First-principles data

Task: estimate the r2SCAN+rVV10 result for the (110) surface of rock-salt PbSe (Fm-3m) (6.6 Å film) (remark: doubtful: it includes the strain energy of another functional's geometry).
Answer: surface energy per unit area 0.74 J m-2